We ran r²SCAN on GaRh3Ni (Cmcm, #63) and found that its principal component of the electric field gradient at the nickel site is 0.44 ×10²¹ V/m², its EFG asymmetry (Ni) is 0.18, its absolute value of eQV_zz/h at the nickel nucleus is 1.74 MHz, its max. NQR freq. (Ni) is 0.876 MHz, its principal component of the electric field gradient at the gallium site is -2.16 ×10²¹ V/m² and its EFG asymmetry (Ga) is 0.31.
We ran r²SCAN on Sn2NbTiSb2 (P4mm, #99) and found that its principal component of the electric field gradient at the titanium site is -3.15 ×10²¹ V/m², its EFG asymmetry (Ti) is 0.00, its absolute value of eQV_zz/h at the titanium nucleus is 18.8 MHz, its max. NQR freq. (Ti) is 4.04 MHz, its principal component of the electric field gradient at the niobium site is -7.80 ×10²¹ V/m² and its EFG asymmetry (Nb) is 0.00.
We ran r²SCAN on ZnAgLa2 (Pmm2, #25) and found that its enthalpy of formation is -0.29 eV/atom.
When Cu(HSeO3)2·2H2O (P2_1/c, #14) is calculated with r2SCAN+rVV10, the hole density-of-states effective mass is 9.0 m0, the effective density of states at the valence band edge at 300 K is 6.8e+20 cm^-3 and the energy separation to the next valence band of the same spin is 0.01 eV.